Computed values

We ran HSE06 on CaPu₂Se₄ (space group I-42d, no. 122) and found that its calculated direct gap Eg^dir is 2.22 eV.
We ran r²SCAN+U on PbCu2(SeO3)2Br2 (space group Cmcm) and found that its V/N is 17.9 Å3/atom.